Task: estimate the r2SCAN result for Pb2Sc12N8S3 (space group P-6m2).
Answer: weighted surface energy γ̄ (Wulff shape) 0.67 J m⁻², proportion of the equilibrium particle surface occupied by the dominant facet type 66 %, Wulff shape flatness 3.62, elongation of the equilibrium morphology 1, equilibrium morphology sphericity 0.67 and formation energy at a particle size of 5 nm -1.801 eV/atom